Hf$_{2}$ZrTiS$_{2}$Se$_{6}$ [Cm, No. 8] (biaxial ε$_{∥}$ = +1.5%, (100) plane) was studied in r2SCAN+D3(BJ), where its strain-induced change in total energy equals 4.695 meV/atom and its mean in-plane stress σ$_{∥}$ (positive = tensile) equals 2.174 GPa. SnSiO$_{4}$ [Pmn2$_{1}$, No. 31] (biaxial ε$_{∥}$ = +1.5%, (100) plane) was studied in DFT-PBEsol, where its strain-induced change in total energy equals 5.013 meV/atom and its mean in-plane stress σ$_{∥}$ (positive = tensile) equals 5.658 GPa. Within PET-OMAD-S (machine-learned potential), HfO$_{2}$ [Pca2$_{1}$, No. 29] (uniaxial [100] strain of +2%, laterally clamped) is found to have a strain-induced change in total energy of 4.920 meV/atom and a longitudinal stress in uniaxial tension (+) or compression (−) of 6.912 GPa. Within CHGNet 0.3.0 (machine-learned potential), V$_{2}$CN [P$\bar{3}$m1, No. 164] (uniaxially strained by +2% along [0001]) is found to have a strain-induced change in total energy of 4.049 meV/atom and a longitudinal stress in uniaxial tension (+) or compression (−) of 7.438 GPa. Within PET-OMat-S (machine-learned potential), a sheet of SnSe (+2% biaxial strain in its plane) is found to have a strain-induced change in total energy of 5.270 meV/atom and an avg. in-plane σ$_{2D}$ (tension > 0) of 0.827 N/m. Within PET-OMat-S (machine-learned potential), ZnSiN$_{2}$ [P3m1, No. 156] (biaxial ε$_{∥}$ = +2.4%, (0001) plane) is found to have a strain-induced change in total energy of 13.84 meV/atom and a mean in-plane stress σ$_{∥}$ (positive = tensile) of 8.493 GPa. Within PW91, Ge$_{5}$Si$_{3}$ [P3m1, No. 156] (uniaxially strained by -0.5% along [11$\bar{2}$0]) is found to have a strain-induced change in total energy of 0.244 meV/atom and a longitudinal stress in uniaxial tension (+) or compression (−) of -0.686 GPa. Na3WN3 [Cc] (+1.5% biaxial strain in the (010) plane) was studied in DFT-PBE, where its strain-induced change in total energy equals 1.713 meV/atom and its mean in-plane stress σ$_{∥}$ (positive = tensile) equals 1.157 GPa. Within MACE-MPA-0 (machine-learned potential), K$_{2}$NaMnF$_{6}$ [I4/mmm, No. 139] (biaxial ε$_{∥}$ = +1.2%, (001) plane) is found to have a strain-induced change in total energy of 1.124 meV/atom and a mean in-plane stress σ$_{∥}$ (positive = tensile) of 0.931 GPa. sphalerite-type CdTe (biaxial ε$_{∥}$ = +0.75%, (001) plane) was studied in PET-OMAD-S (machine-learned potential), where its strain-induced change in total energy equals 0.434 meV/atom and its mean in-plane stress σ$_{∥}$ (positive = tensile) equals 0.280 GPa. Ti$_{3}$Mo$_{5}$N$_{8}$ [Pmm2, No. 25] (uniaxial [001] strain of +3%, laterally clamped) was studied in PET-MAD-S 1.6 (machine-learned potential), where its strain-induced change in total energy equals 10.62 meV/atom and its longitudinal stress in uniaxial tension (+) or compression (−) equals 11.36 GPa. Within PET-OMat-S (machine-learned potential), Mn2GeMoO7 [Cm] (-2% biaxial strain in the (001) plane) is found to have a strain-induced change in total energy of 5.260 meV/atom and a mean in-plane stress σ$_{∥}$ (positive = tensile) of -3.031 GPa.